Simulation summary

According to r2SCAN+rVV10, La2CoAg (P2_1/m) has a formation energy per atom of -0.08 eV per atom.
According to r2SCAN+rVV10, for the best-conducting or the mean polarisation, Ba7In3O2 (I4/mmm) (wavelength: 555, thickness: 200) (remark: above a zero of ε1 at 1.82 eV that is too damped to count) has a lowest plasmon energy ħω_p (highest-conductivity or averaged polarization) of 6.49 eV.